## BaSrSnO4 (P4/nmm)
r²SCAN results
mean atomic volume: 15.6 Å³ per atom

## LaPdPb (P-62m)
r²SCAN results
mean atomic volume: 25.0 Å³ per atom